DFT results

At the transition-state theory with Eckart tunneling on ωB97M-V//ωB97X-D3(BJ) level, the ligand-exchange pathway from SiF4 + AlCl3 to SiClF3 + AlCl2F in the gas phase (remark: not checked against measurements) shows a log10 of the per-collision reaction probability at 100 °C in the high-pressure limit of -8.0, a log10 of the per-collision reaction probability at 200 °C in the high-pressure limit of -7.3, a log10 of the per-collision reaction probability at 300 °C in the high-pressure limit of -6.9 and a log10 of the per-collision reaction probability at 400 °C in the high-pressure limit of -6.6.
According to transition-state theory with Eckart tunneling on ωB97M-V//ωB97X-D3(BJ), the reaction of WOF$_4$ with HI to form WOF$_3$I and HF in the gas phase (remark: this method missed its lab check on rates) has a log10 of the per-collision reaction probability at 100 °C in the high-pressure limit of -12.5, a log10 of the per-collision reaction probability at 200 °C in the high-pressure limit of -10.6, a log10 of the per-collision reaction probability at 300 °C in the high-pressure limit of -9.4 and a log10 of the per-collision reaction probability at 400 °C in the high-pressure limit of -8.5.
At the transition-state theory with Eckart tunneling on ωB97M-V//ωB97X-D3(BJ) level, the homogeneous gas-phase silylation step Al(CH$_3$)$_3$ + SiH$_4$ → Al(SiH$_3$)(CH$_3$)$_2$ + CH$_4$ (remark: not checked against measurements) shows a log10 of the per-collision reaction probability at 100 °C in the high-pressure limit of -22.4, a log10 of the per-collision reaction probability at 200 °C in the high-pressure limit of -18.5, a log10 of the per-collision reaction probability at 300 °C in the high-pressure limit of -15.8 and a log10 of the per-collision reaction probability at 400 °C in the high-pressure limit of -13.9.
According to transition-state theory with Eckart tunneling on ωB97M-V//ωB97X-D3(BJ), the homogeneous gas-phase silylation step TaBr$_5$ + SiH$_2$Cl$_2$ → Ta(SiHCl$_2$)Br$_4$ + HBr (remark: not checked against measurements) has a log10 of the per-collision reaction probability at 100 °C in the high-pressure limit of -24.9, a log10 of the per-collision reaction probability at 200 °C in the high-pressure limit of -20.7, a log10 of the per-collision reaction probability at 300 °C in the high-pressure limit of -18.0 and a log10 of the per-collision reaction probability at 400 °C in the high-pressure limit of -16.1.
At the transition-state theory on HSE06-D3(BJ)//r2SCAN+rVV10 level, the reaction O-H* + Hf(MeCp)2Me(OMe) → O-Hf(MeCp)2Me* + MeOH (Hf(MeCp)2Me(OMe) = methoxo(methyl)bis(methylcyclopentadienyl)hafnium) on amorphous MoO3 with 4.1 OH per nm² (a model of molybdenum's native oxide) (1.46 nm² cell, gas at 10 Pa) (remark: r2SCAN+rVV10 missed its lab check on sticking probabilities; a lower, reacted state exists; an upper limit; from a constrained structure, not a true saddle; one patch of a glass that a learned potential made; with estimated vibrations) shows a base-10 logarithm of the reactive sticking coefficient, 250 °C of -1.0.
According to transition-state theory on optB88-vdW//r2SCAN+rVV10, the reaction [C5H7O2]* + Hf(OtBu)4 → OtBu* + [C5H7O2]Hf(OtBu)3* (Hf(OtBu)4 = tetrakis(tert-butoxo)hafnium) at a full inhibitor layer of acetylacetone (enol) (bound by Hacac + OH* → C5H7O2* + H2O; 3.3 per nm²) on OH-terminated amorphous HfO$_2$ (6.7 OH nm⁻²) (in-plane cell area 1.19 nm², pressure of the gas 10 Pa) (remark: not checked against measurements; a higher saddle may lie on the way; an unconfirmed saddle; one patch of a glass that a learned potential made; with estimated vibrations) has a base-10 logarithm of the reactive sticking coefficient, 250 °C of -32.8.
According to transition-state theory with Eckart tunneling on ωB97M-V//ωB97X-D3(BJ), the exchange reaction SiH$_2$Cl$_2$(g) + Al(CH$_3$)$_3$(g) → SiH$_2$ClCH$_3$(g) + Al(CH$_3$)$_2$Cl(g) (remark: not checked against measurements) has a log10 of the per-collision reaction probability at 100 °C in the high-pressure limit of -14.6, a log10 of the per-collision reaction probability at 200 °C in the high-pressure limit of -12.7, a log10 of the per-collision reaction probability at 300 °C in the high-pressure limit of -11.4 and a log10 of the per-collision reaction probability at 400 °C in the high-pressure limit of -10.5.
At the transition-state theory with Eckart tunneling on ωB97M-V//ωB97X-D3(BJ) level, the gas-phase insertion GeH4 + SiCl2 → GeH3SiHCl2 (remark: this method missed its lab check on rates; may be far slower at low pressure) shows a log10 of the per-collision reaction probability at 100 °C in the high-pressure limit of -16.7, a log10 of the per-collision reaction probability at 200 °C in the high-pressure limit of -14.0, a log10 of the per-collision reaction probability at 300 °C in the high-pressure limit of -12.1 and a log10 of the per-collision reaction probability at 400 °C in the high-pressure limit of -10.8.
At the transition-state theory with Eckart tunneling on ωB97M-V//ωB97X-D3(BJ) level, the ligand-exchange pathway from Rh(CH2CHCH2)3 + AlCl3 to Rh(CH2CHCH2)2Cl + Al(CH2CHCH2)Cl2 in the gas phase (remark: not checked against measurements; in ωB97M-V at 300 °C it's limited by the products' separation, so only an upper bound; overstated, as the saddle lies below the reactants) shows a log10 of the per-collision reaction probability at 100 °C in the high-pressure limit of -10.7, a log10 of the per-collision reaction probability at 200 °C in the high-pressure limit of -8.0, a log10 of the per-collision reaction probability at 300 °C in the high-pressure limit of -6.3 and a log10 of the per-collision reaction probability at 400 °C in the high-pressure limit of -5.1.
At the transition-state theory with Eckart tunneling on ωB97M-V//ωB97X-D3(BJ) level, the gas-phase reaction Ru(C2H5)Cp(CO) + SiH(OSiH3)3 → RuH(Si(OSiH3)3)(C2H5)Cp(CO) (second reactant: a molecular model of a hydride; surface modeled: silica) (remark: not checked against measurements) shows a log10 of the per-collision reaction probability at 100 °C in the high-pressure limit of -10.8, a log10 of the per-collision reaction probability at 200 °C in the high-pressure limit of -9.9, a log10 of the per-collision reaction probability at 300 °C in the high-pressure limit of -9.3 and a log10 of the per-collision reaction probability at 400 °C in the high-pressure limit of -8.8.
At the transition-state theory on optB88-vdW//r2SCAN+rVV10 level, the reaction [C4H9S]* + W(CO)6 → [C4H9S]W(CO)5* + CO at a full inhibitor layer of butanethiol (bound by BuSH → C4H9S* + ½ H2; 5.6 per nm²) on bare TiN(100) (1.78 nm² cell, gas at 10 Pa) (remark: not checked against measurements; from a constrained structure, not a true saddle; the reference layer relaxed to a lower form; with estimated vibrations) shows a base-10 logarithm of the reactive sticking coefficient, 250 °C of -52.7.
According to transition-state theory with Eckart tunneling on ωB97M-V//ωB97X-D3(BJ), the formation of PtCl(CO)2 and CH3Cl from PtCl2(CO)2 and CH3 via gas-phase abstraction (remark: not checked against measurements; strong spin-orbit coupling is left out) has a log10 of the per-collision reaction probability at 100 °C in the high-pressure limit of -10.1, a log10 of the per-collision reaction probability at 200 °C in the high-pressure limit of -8.6, a log10 of the per-collision reaction probability at 300 °C in the high-pressure limit of -7.6 and a log10 of the per-collision reaction probability at 400 °C in the high-pressure limit of -6.9.
According to transition-state theory on rev-vdW-DF2//r2SCAN+rVV10, the reaction O-H* + Ru(EtCp)2 → O-Ru(EtCp)* + EtCpH (Ru(EtCp)2 = bis(ethylcyclopentadienyl)ruthenium) at a full inhibitor layer of (dimethylamino)trimethylsilane (bound by SiMe3(NMe2) + H* → SiC3H9* + C2H7N; 2.7 per nm²), less one molecule per cell, on amorphous WO3 with 4.1 OH per nm² (a model of tungsten's native oxide) (1.46 nm² cell, gas at 10 Pa) (remark: not checked against measurements; no saddle was found; one patch of a glass that a learned potential made; the products lie above the transition state; with estimated vibrations) has a base-10 logarithm of the reactive sticking coefficient, 250 °C of -26.0.
At the transition-state theory with Eckart tunneling on ωB97M-V//ωB97X-D3(BJ) level, the gas-phase protolysis MoO2Br2 + (CH3)2NNH2 → MoO2(CH3N(CH3)NH)Br + HBr (remark: this method missed its lab check on rates) shows a log10 of the per-collision reaction probability at 100 °C in the high-pressure limit of -8.0, a log10 of the per-collision reaction probability at 200 °C in the high-pressure limit of -7.7, a log10 of the per-collision reaction probability at 300 °C in the high-pressure limit of -7.5 and a log10 of the per-collision reaction probability at 400 °C in the high-pressure limit of -7.4.
At the transition-state theory on r2SCAN+rVV10 level, the reaction MoCl5 → MoCl4* + Cl* at a full inhibitor layer of hexanethiol (bound by HexSH → C6H13S* + ½ H2; 6.1 per nm²) on clean W(110) surface (in-plane cell area 1.48 nm², pressure of the gas 10 Pa) (remark: not checked against measurements; each molecule is taken to wait as the bound ion; from a constrained structure, not a true saddle; the inhibitors move aside, over an unknown barrier; the top may be a constrained point on the way into the layer; with estimated vibrations) shows a base-10 logarithm of the reactive sticking coefficient, 400 °C of -21.7.
At the transition-state theory on r2SCAN+rVV10 level, the reaction C4H10O3P* + H2O → BuPO3H2 + OH* at a full inhibitor layer of butylphosphonic acid (bound by BuPO3H2 + OH* → PC4H10O3* + H2O; 4.7 per nm²) on amorphous Ta2O5 with 4.7 OH per nm² (1.27 nm² cell, gas at 10 Pa) (remark: this method missed its lab check on layers' densities and losses; a higher saddle may lie on the way; no saddle was found; one patch of a glass that a learned potential made; the barrier from the intact adsorbed state is unknown; the reference surface relaxed to a lower form; the slab has a lower form) shows a base-10 logarithm of the reactive sticking coefficient, 250 °C of -9.3.